{"formula": "hexagonal Cs2K3Zn5As5", "sg": "P-6m2, No. 187", "xc": "r2SCAN+rVV10", "V/N [Å³ per atom]": 27.4}